{"compound": "Li4Mg", "space_group": "C2/m, no. 12", "system": "-1.5% biaxial strain in the (001) plane", "method": "PBEsol", "unit-cell parameter a [Å]": 13.76, "b lattice parameter [Å]": 4.857, "lattice parameter c [Å]": 3.005, "ρ_calc [g/cm^3]": 0.877, "mean nearest-neighbour (NN) spacing [Å]": 2.844, "shortest Li nearest-neighbour distance [Å]": 2.757}